With CCSD(T)//ωB97X-D3(BJ), we obtain for the gas-phase dissociative electron attachment e⁻ + SiHBrI → SiHBr⁻ + I (remark: not checked against measurements) a thermodynamic threshold energy at 0 K of 0.51 eV.

With CCSD(T)//ωB97X-D3(BJ), we obtain for F⁻ production by DEA to gas-phase AsOF₂ with AsOF as the neutral fragment (remark: not checked against measurements) a thermodynamic threshold energy at 0 K of -0.98 eV.

Calculations on the reaction SiFClI₂(g) + e⁻ → SiClI₂⁺(g) + F⁻(g) + e⁻ with CCSD(T)//ωB97X-D3(BJ) (remark: not checked against measurements) yield a thermodynamic threshold energy at 0 K of 10.35 eV.

Calculations on the gas-phase ion-pair formation e⁻ + InCl2(OMe) → InCl2⁻ + OCH3⁺ (rearranged) + e⁻ with r²SCAN-D4//ωB97X-D3(BJ) (remark: not checked against measurements) yield a thermodynamic threshold energy at 0 K of 6.87 eV.